DFT results

Task: estimate the r²SCAN result for an O atom (bonded to 1 In and 2 Ga; 2.92 Å from the defect) at interstitial H (charge -1; as H on metal; nearest metals In at 1.8 Å, In at 2.3 Å, Ga at 3.2 Å, Zn at 3.5 Å and Ga at 3.5 Å) in amorphous InGaZnO4 with a low mass density of 5.53 g cm⁻³ (remark: not checked against measurements; a learned potential made the glass; usually not the lowest form at this charge; without the cell's charged background, about 0.2 eV higher per unit of positive charge; with the core hole its sign may differ).
Answer: initial-state O 1s binding energy relative to the average for oxygen in the defect-free film 0.30 eV and initial-state contribution to the O 1s binding energy shift, referenced to the same atom with no defect present -0.40 eV

Q: What does r²SCAN give for an O atom (bonded to 3 In; 2.93 Å from the defect) at an O vacancy holding one H (charge +1; as H on metal; the missing O was bonded to 3 In and 1 Ga; nearest metals Ga at 1.8 Å, In at 2.4 Å, In at 2.5 Å, In at 2.5 Å and Ga at 3.6 Å) in a-In–Ga–Zn–O with cation ratio In:Ga:Zn = 2:1:2 (remark: not checked against measurements; a learned potential made the glass; without the cell's charged background, about 0.2 eV higher per unit of positive charge; with the core hole its sign may differ)?
A: The initial-state O 1s binding energy relative to the average for oxygen in the defect-free film is 0.07 eV and the initial-state contribution to the O 1s binding energy shift, referenced to the same atom with no defect present is 0.23 eV.

Task: estimate the r²SCAN result for an O atom (bonded to 2 In and 1 Ga; 2.93 Å from the defect) at interstitial H (charge +1; as a hydroxyl; nearest metals In at 2.6 Å, In at 2.6 Å, In at 3.0 Å, Ga at 3.2 Å and In at 3.8 Å) in amorphous In-Ga-Zn oxide (In:Ga:Zn = 3:1:1) (remark: not checked against measurements; a learned potential made the glass; without the cell's charged background, about 0.2 eV higher per unit of positive charge; with the core hole its sign may differ).
Answer: initial-state O 1s binding energy relative to the average for oxygen in the defect-free film 0.15 eV and initial-state contribution to the O 1s binding energy shift, referenced to the same atom with no defect present 0.01 eV

Task: estimate the r²SCAN result for an O atom (bonded to 1 In and 2 Ga; 3.71 Å from the defect) at interstitial H (charge -1; as a hydroxyl; nearest metals Zn at 2.3 Å, Ga at 2.5 Å, Zn at 2.6 Å, In at 2.8 Å and Zn at 2.9 Å) in a-In–Ga–Zn–O with cation ratio In:Ga:Zn = 4:2:3 (remark: not checked against measurements; a learned potential made the glass; it may ionize in a larger cell; metals trap two of the electrons, and in HSE06 such forms are almost never as stable as charge +1; includes a lasting rearrangement of the glass; without the cell's charged background, about 0.2 eV higher per unit of positive charge; with the core hole its sign may differ).
Answer: initial-state O 1s binding energy relative to the average for oxygen in the defect-free film -0.09 eV and initial-state contribution to the O 1s binding energy shift, referenced to the same atom with no defect present 0.01 eV

Q: What does r²SCAN give for an O atom (bonded to 3 In; to 4 In without the defect; 3.59 Å from the defect) at an O vacancy (charge 0; the missing O was bonded to 3 In; nearest metals In at 1.3 Å, In at 1.9 Å, In at 2.5 Å, In at 3.6 Å and In at 3.6 Å) in amorphous In-Ga-Zn oxide (In:Ga:Zn = 10:1:1) (remark: not checked against measurements; a learned potential made the glass; includes a lasting rearrangement of the glass; with the core hole its sign may differ)?
A: The initial-state O 1s binding energy relative to the average for oxygen in the defect-free film is -0.60 eV and the initial-state contribution to the O 1s binding energy shift, referenced to the same atom with no defect present is -0.41 eV.

Q: What does r²SCAN give for an O atom (bonded to 1 In and 3 Zn; 3.03 Å from the defect) at an O vacancy holding one H (charge -1; as H on metal; the missing O was bonded to 2 In and 2 Zn; nearest metals Zn at 2.0 Å, Zn at 2.1 Å, In at 2.1 Å, In at 2.3 Å and In at 3.7 Å) in a-In–Ga–Zn–O with cation ratio In:Ga:Zn = 5:1:6 (remark: not checked against measurements; a learned potential made the glass; metals trap two of the electrons, and in HSE06 such forms are almost never as stable as charge +1; includes a lasting rearrangement of the glass; without the cell's charged background, about 0.2 eV higher per unit of positive charge; with the core hole its sign may differ)?
A: The initial-state O 1s binding energy relative to the average for oxygen in the defect-free film is 0.39 eV and the initial-state contribution to the O 1s binding energy shift, referenced to the same atom with no defect present is 0.12 eV.

Q: What does r²SCAN give for an O atom (bonded to 1 Ga and 2 Zn; 3.88 Å from the defect) at an O vacancy holding one H (charge +1; as H on metal; the missing O was bonded to 2 In and 2 Zn; nearest metals Zn at 1.9 Å, In at 2.1 Å, In at 2.5 Å, Zn at 3.0 Å and Ga at 3.4 Å) in a-In–Ga–Zn–O with cation ratio In:Ga:Zn = 1:1:2 (remark: not checked against measurements; a learned potential made the glass; without the cell's charged background, about 0.2 eV higher per unit of positive charge; with the core hole its sign may differ)?
A: The initial-state O 1s binding energy relative to the average for oxygen in the defect-free film is -0.30 eV and the initial-state contribution to the O 1s binding energy shift, referenced to the same atom with no defect present is 0.10 eV.

Q: What does r²SCAN give for an O atom (bonded to 2 In and 1 Ga; to 2 In and 2 Ga without the defect; 2.42 Å from the defect) at an O vacancy (charge +2; the missing O was bonded to 1 In and 2 Ga; nearest metals In at 2.2 Å, Ga at 2.2 Å, Ga at 2.3 Å, In at 3.4 Å and Zn at 3.4 Å) in a-In–Ga–Zn–O with cation ratio In:Ga:Zn = 2:3:1 (remark: not checked against measurements; a learned potential made the glass; without the cell's charged background, about 0.2 eV higher per unit of positive charge; with the core hole its sign may differ)?
A: The initial-state O 1s binding energy relative to the average for oxygen in the defect-free film is -0.35 eV and the initial-state contribution to the O 1s binding energy shift, referenced to the same atom with no defect present is -0.25 eV.

Task: estimate the r²SCAN result for an O atom (of a hydroxyl; neighbours In at 2.27 Å (which has 6 O), In at 2.30 Å (5 O), In at 2.32 Å (6 O); H at 0.977 Å; 0.98 Å from the defect) at interstitial H (charge -1; as a hydroxyl; nearest metals In at 2.3 Å, In at 2.4 Å, In at 2.4 Å, In at 2.8 Å and In at 2.9 Å) in amorphous In-Ga-Zn oxide (In:Ga:Zn = 3:1:2) (remark: not checked against measurements; a learned potential made the glass; it may ionize in a larger cell; metals trap two of the electrons, and in HSE06 such forms are almost never as stable as charge +1; without the cell's charged background, about 0.2 eV higher per unit of positive charge; with the core hole its sign may differ).
Answer: initial-state O 1s binding energy relative to the average for oxygen in the defect-free film 0.83 eV and initial-state contribution to the O 1s binding energy shift, referenced to the same atom with no defect present 1.08 eV

Q: What does r²SCAN give for an O atom (bonded to 3 Ga; 3.16 Å from the defect) at interstitial H (charge -1; as a hydroxyl; nearest metals Ga at 2.5 Å, Ga at 2.5 Å, Ga at 2.6 Å, Ga at 2.7 Å and Ga at 2.7 Å) in amorphous Ga2O3 (remark: not checked against measurements; a learned potential made the glass; metals trap two of the electrons, and in HSE06 such forms are almost never as stable as charge +1; includes a lasting rearrangement of the glass; without the cell's charged background, about 0.2 eV higher per unit of positive charge; with the core hole its sign may differ)?
A: The initial-state O 1s binding energy relative to the average for oxygen in the defect-free film is -0.10 eV and the initial-state contribution to the O 1s binding energy shift, referenced to the same atom with no defect present is -0.23 eV.

Q: What does r²SCAN give for an O atom (bonded to 2 In and 2 Zn; 3.29 Å from the defect) at interstitial H (charge -1; as a hydroxyl; nearest metals Zn at 2.4 Å, Zn at 2.5 Å, Zn at 2.6 Å, Zn at 2.6 Å and Zn at 2.7 Å) in amorphous indium zinc oxide with an atomic In:Zn ratio of 1:3 (remark: not checked against measurements; a learned potential made the glass; it may ionize in a larger cell; metals trap two of the electrons, and in HSE06 such forms are almost never as stable as charge +1; without the cell's charged background, about 0.2 eV higher per unit of positive charge; with the core hole its sign may differ)?
A: The initial-state O 1s binding energy relative to the average for oxygen in the defect-free film is -0.05 eV and the initial-state contribution to the O 1s binding energy shift, referenced to the same atom with no defect present is 0.01 eV.

Q: What does r²SCAN give for an O atom (neighbours Ga at 1.86 Å (which has 5 O), Ga at 1.90 Å (5 O), Zn at 2.00 Å (5 O)) in amorphous gallium zinc oxide with an atomic Ga:Zn ratio of 2:1 (sample 1, generated by quenching, no defect introduced) (remark: not checked against measurements; a learned potential made the glass)?
A: The initial-state O 1s binding energy relative to the average for oxygen in the defect-free film is -0.65 eV.

Q: What does r²SCAN give for an O atom (bonded to 2 Ga and 1 Zn; 3.51 Å from the defect) at interstitial H (charge -1; as a hydroxyl; nearest metals Ga at 2.4 Å, Ga at 2.4 Å, Ga at 2.4 Å, Ga at 2.5 Å and Ga at 2.8 Å) in a-In–Ga–Zn–O with cation ratio In:Ga:Zn = 1:4:1 (remark: not checked against measurements; a learned potential made the glass; it may ionize in a larger cell; metals trap two of the electrons, and in HSE06 such forms are almost never as stable as charge +1; without the cell's charged background, about 0.2 eV higher per unit of positive charge; with the core hole its sign may differ)?
A: The initial-state O 1s binding energy relative to the average for oxygen in the defect-free film is -0.24 eV and the initial-state contribution to the O 1s binding energy shift, referenced to the same atom with no defect present is 0.11 eV.

Q: What does r²SCAN give for an O atom (bonded to 1 Ga and 3 Zn; 2.87 Å from the defect) at an O vacancy holding one H (charge +1; as H on metal; the missing O was bonded to 2 Ga and 1 Zn; nearest metals Zn at 1.9 Å, Ga at 1.9 Å, Ga at 1.9 Å, Ga at 3.2 Å and Ga at 3.4 Å) in a-In–Ga–Zn–O with cation ratio In:Ga:Zn = 1:1:4 (remark: not checked against measurements; a learned potential made the glass; without the cell's charged background, about 0.2 eV higher per unit of positive charge; with the core hole its sign may differ)?
A: The initial-state O 1s binding energy relative to the average for oxygen in the defect-free film is 0.08 eV and the initial-state contribution to the O 1s binding energy shift, referenced to the same atom with no defect present is 0.17 eV.

Task: estimate the r²SCAN result for an O atom (bonded to 2 In and 2 Zn; 2.83 Å from the defect) at an O vacancy holding one H (charge +1; as H on metal; the missing O was bonded to 3 In and 1 Zn; nearest metals In at 2.0 Å, In at 2.3 Å, In at 2.5 Å, Zn at 2.6 Å and Zn at 2.6 Å) in amorphous indium zinc oxide with an atomic In:Zn ratio of 1:1 (remark: not checked against measurements; a learned potential made the glass; without the cell's charged background, about 0.2 eV higher per unit of positive charge; with the core hole its sign may differ).
Answer: initial-state O 1s binding energy relative to the average for oxygen in the defect-free film 0.27 eV and initial-state contribution to the O 1s binding energy shift, referenced to the same atom with no defect present 0.04 eV

Task: estimate the r²SCAN result for an O atom (bonded to 4 Zn; 3.51 Å from the defect) at an O vacancy (charge 0; the missing O was bonded to 4 Zn; nearest metals Zn at 1.5 Å, Zn at 1.5 Å, Zn at 1.8 Å, Ga at 2.9 Å and Zn at 3.0 Å) in amorphous gallium zinc oxide with an atomic Ga:Zn ratio of 1:2 (remark: not checked against measurements; a learned potential made the glass; with the core hole its sign may differ).
Answer: initial-state O 1s binding energy relative to the average for oxygen in the defect-free film -0.62 eV and initial-state contribution to the O 1s binding energy shift, referenced to the same atom with no defect present -0.14 eV

Q: What does r²SCAN give for an O atom (bonded to 1 In, 1 Ga and 2 Zn; 3.95 Å from the defect) at interstitial H (charge -1; as a hydroxyl; nearest metals Ga at 2.3 Å, Zn at 2.4 Å, Zn at 2.5 Å, Zn at 2.6 Å and Zn at 2.6 Å) in amorphous In-Ga-Zn oxide (In:Ga:Zn = 1:3:6) (remark: not checked against measurements; a learned potential made the glass; metals trap two of the electrons, and in HSE06 such forms are almost never as stable as charge +1; includes a lasting rearrangement of the glass; without the cell's charged background, about 0.2 eV higher per unit of positive charge; with the core hole its sign may differ)?
A: The initial-state O 1s binding energy relative to the average for oxygen in the defect-free film is 0.29 eV and the initial-state contribution to the O 1s binding energy shift, referenced to the same atom with no defect present is 0.09 eV.

Q: What does r²SCAN give for an O atom (bonded to 1 In and 2 Ga; 2.87 Å from the defect) at an O vacancy holding one H (charge -1; as H on metal; the missing O was bonded to 1 In and 2 Ga; nearest metals In at 1.6 Å, Ga at 1.7 Å, Ga at 2.0 Å, Zn at 3.4 Å and In at 3.8 Å) in a-In–Ga–Zn–O with cation ratio In:Ga:Zn = 1:2:1 (remark: not checked against measurements; a learned potential made the glass; metals trap two of the electrons, and in HSE06 such forms are almost never as stable as charge +1; without the cell's charged background, about 0.2 eV higher per unit of positive charge; with the core hole its sign may differ)?
A: The initial-state O 1s binding energy relative to the average for oxygen in the defect-free film is -0.41 eV and the initial-state contribution to the O 1s binding energy shift, referenced to the same atom with no defect present is 0.02 eV.

Q: What does r²SCAN give for an O atom (bonded to 1 In and 2 Ga; 3.80 Å from the defect) at interstitial H (charge -1; as H on metal; nearest metals In at 1.8 Å, Ga at 2.7 Å, In at 2.8 Å, Ga at 2.9 Å and Ga at 3.1 Å) in amorphous indium gallium oxide with an atomic In:Ga ratio of 1:1 (remark: not checked against measurements; a learned potential made the glass; usually not the lowest form at this charge; without the cell's charged background, about 0.2 eV higher per unit of positive charge; with the core hole its sign may differ)?
A: The initial-state O 1s binding energy relative to the average for oxygen in the defect-free film is -0.30 eV and the initial-state contribution to the O 1s binding energy shift, referenced to the same atom with no defect present is 0.04 eV.

Q: What does r²SCAN give for an O atom (neighbours In at 2.17 Å (which has 6 O), In at 2.19 Å (5 O), In at 2.25 Å (5 O), In at 2.41 Å (6 O); 1.79 Å from the defect) at an O vacancy (charge +2; the missing O was bonded to 4 In; nearest metals In at 2.1 Å, In at 2.2 Å, In at 2.3 Å, In at 2.3 Å and In at 3.4 Å) in amorphous indium zinc oxide with an atomic In:Zn ratio of 5:1 (remark: not checked against measurements; a learned potential made the glass; includes a lasting rearrangement of the glass; without the cell's charged background, about 0.2 eV higher per unit of positive charge; with the core hole its sign may differ)?
A: The initial-state O 1s binding energy relative to the average for oxygen in the defect-free film is 0.64 eV and the initial-state contribution to the O 1s binding energy shift, referenced to the same atom with no defect present is 0.95 eV.

Q: What does r²SCAN give for an O atom (bonded to 4 In and 1 Zn; to 3 In and 1 Zn without the defect; 3.00 Å from the defect) at interstitial H (charge -1; as H on metal; nearest metals In at 1.8 Å, Ga at 2.0 Å, Ga at 2.6 Å, Zn at 2.8 Å and In at 3.4 Å) in a-In–Ga–Zn–O with cation ratio In:Ga:Zn = 5:1:3 (remark: not checked against measurements; a learned potential made the glass; usually not the lowest form at this charge; without the cell's charged background, about 0.2 eV higher per unit of positive charge; with the core hole its sign may differ)?
A: The initial-state O 1s binding energy relative to the average for oxygen in the defect-free film is -0.18 eV and the initial-state contribution to the O 1s binding energy shift, referenced to the same atom with no defect present is -0.10 eV.

Task: estimate the r²SCAN result for an O atom (bonded to 2 In and 1 Ga; 3.93 Å from the defect) at an O vacancy holding one H (charge -1; as H on metal; the missing O was bonded to 1 In and 2 Ga; nearest metals Ga at 1.5 Å, Ga at 1.7 Å, In at 2.7 Å, Zn at 3.1 Å and In at 3.5 Å) in a-In–Ga–Zn–O with cation ratio In:Ga:Zn = 1:3:2 (remark: not checked against measurements; a learned potential made the glass; metals trap two of the electrons, and in HSE06 such forms are almost never as stable as charge +1; without the cell's charged background, about 0.2 eV higher per unit of positive charge; with the core hole its sign may differ).
Answer: initial-state O 1s binding energy relative to the average for oxygen in the defect-free film -0.25 eV and initial-state contribution to the O 1s binding energy shift, referenced to the same atom with no defect present -0.11 eV

Q: What does r²SCAN give for an O atom (bonded to 4 Zn; 2.95 Å from the defect) at an O vacancy holding one H (charge +1; as H on metal; the missing O was bonded to 4 Zn; nearest metals Zn at 2.0 Å, Zn at 2.1 Å, Zn at 2.2 Å, Zn at 2.6 Å and Zn at 3.6 Å) in amorphous In-Zn oxide (In:Zn = 1:5) (remark: not checked against measurements; a learned potential made the glass; includes a lasting rearrangement of the glass; without the cell's charged background, about 0.2 eV higher per unit of positive charge; with the core hole its sign may differ)?
A: The initial-state O 1s binding energy relative to the average for oxygen in the defect-free film is 0.28 eV and the initial-state contribution to the O 1s binding energy shift, referenced to the same atom with no defect present is 0.21 eV.

Task: estimate the r²SCAN result for an O atom (neighbours In at 2.03 Å (which has 5 O), In at 2.10 Å (6 O), In at 2.12 Å (6 O)) in a-In–Ga–Zn–O with cation ratio In:Ga:Zn = 2:1:1 (sample 6, generated by quenching, no defect introduced) (remark: not checked against measurements; a learned potential made the glass).
Answer: initial-state O 1s binding energy relative to the average for oxygen in the defect-free film -0.52 eV